DFT results

decomposition of Mo(PF3)3* to Mo(PF3)2* + PF3* on the Si-terminated (10-11) facet of hexagonal-phase MoSi2 / rev-vdW-DF2 (remark: this method missed its lab check) / activation barrier relative to the adsorbed reactant 1.62 eV
loss of one H atom from adsorbed CH3O to the Al/Ru-terminated RuAl(110) surface, leaving HCHO* and H* / optB88-vdW//rev-vdW-DF2 (remark: the same calculation in rev-vdW-DF2 missed its lab check) / activation barrier relative to the adsorbed reactant 0.75 eV